First-principles data

We ran a calculation of effective masses (r2SCAN on HSE06+D3's structure, without spin-orbit coupling) on GaSeBr in Pca21 and found that its hole effective mass in the lightest direction is 0.95 mₑ, its hole effective mass in the heaviest direction is 3.20 mₑ, its splitting between the top two valence bands at the VBM is 0.03 eV, its smallest vertical gap to the next band up among states near the conduction band edge is 0.35 eV and its smallest separation ΔE_min to the next band for near-edge hole states is 0.00 eV. When ScZrBe2C2 in P-6m2 is calculated with DFT-r2SCAN, the net spin moment is 0.00 μ_B/atom. We ran linear response in r2SCAN on PdH in R3m and found that its λ is 1.24. We ran r2SCAN+rVV10 on Cs4PdAu2H12 in P4/mmm and found that its orientation-averaged dn/dp is 66.06 10⁻³ per GPa, its max. stress optical coefficient (SOC) is 111.9 per TPa, its maximum M2 (longitudinal acoustic mode) is 295.2 10⁻¹⁵ s³/kg and its largest Brillouin scattering figure of merit n⁷p²/ρv is 1191.9 10⁻⁹ m² s/kg. We ran DFT-PBEsol on Ni3HgN in Pm-3m and found that its thermal pressure coefficient at 300 K (PBEsol) is 6.94 MPa/K. We ran DFT-r2SCAN on YIr3Ga2 in P6mm and found that its ρ is 12.99 g/cm³, its E_compound − E_competing phases is 13 meV atom⁻¹, its cohesive energy is 5.91 eV atom⁻¹ and its Fermi-level density of states is 0.47 per eV per atom. We ran r2SCAN+rVV10 on NaPaXe2Cl6 in Fm-3m and found that its rigidity modulus is 5.6 GPa and its E-modulus is 14.7 GPa. When As3Se4I in R3m (gap: HSE06, wavelength: 589, thickness: 100) is calculated with PBE+D3, the calculated Kane energy EP of the lowest direct interband transition is 0.32 eV.